Computed values

We ran DFT-PBEsol on TiCuGa2 (space group P4/mmm) and found that its enthalpy of formation is -0.42 eV/atom.
When InGa4PAs4 (space group Cm) is calculated with vdW-DF-C09 (remark: doubtful: it includes the strain energy of another functional's geometry), the enthalpy of formation is -0.29 eV/atom.
When TiMoCN (space group P31m, No. 157) is calculated with AM05 (remark: doubtful: it includes the strain energy of another functional's geometry), the enthalpy of formation is -0.54 eV/atom.
When MnInAl2 (space group I4/mmm) is calculated with RPA@PBEsol (remark: doubtful: it includes the strain energy of another functional's geometry), the enthalpy of formation is 0.03 eV/atom.
We ran DFT-PBEsol on In₇As₂Sb₅ (space group R3m, No. 160) and found that its enthalpy of formation is -0.09 eV/atom.
We ran DFT (r2SCAN) on LaAu2GeSi (space group I4mm) and found that its enthalpy of formation is -0.68 eV/atom.
When In₅As₄Sb (space group Imm2, No. 44) is calculated with PBEsol+D3(BJ) (remark: doubtful: it includes the strain energy of another functional's geometry), the enthalpy of formation is -0.09 eV/atom.
When PtGeSe (space group Pca2₁, No. 29) is calculated with DFT (r2SCAN), the enthalpy of formation is -0.62 eV/atom.